Simulation summary

Formula & System & Theory & Remark & ¹⁷O NMR quadrupolar coupling parameter C_Q [MHz] \\
\hline
InGaZnO4 in the amorphous phase & O atom (bonded to 3 Ga; 3.18 Å from the defect) at interstitial H (charge -1; as a hydroxyl; nearest metals Ga at 2.4 Å, Ga at 2.6 Å, Zn at 2.9 Å, In at 2.9 Å and Zn at 3.0 Å) & HSE06 on r2SCAN geometries & such values missed their lab check; a learned potential made the glass; it may ionize in a larger cell; metals trap two of the electrons, and in HSE06 such forms are almost never as stable as charge +1; includes a lasting rearrangement of the glass & 5.75 \\